First-principles data

crystal & space group & case & functional & volume [Å³ per atom] \\
\hline
CoAuGeSi & Pmn21 & -2.4% biaxial strain in the (010) plane & GGA-PBEsol & 14.3 \\